Computed values

K₃In₂Br₅ (#139)
functional: GGA-PBEsol
CBM effective mass: 0.32 mₑ

C₁₀H₂₀MgO₁₂ (#2), under 1.5 GPa pressure
functional: HLE17
CBM effective mass: 2.51 mₑ

ordered In₀.₆Sc₀.₄N (#12)
functional: r²SCAN
CBM effective mass: 0.20 mₑ

In₂GaAl₂N₅ (#119)
functional: GGA-PBEsol
CBM effective mass: 0.15 mₑ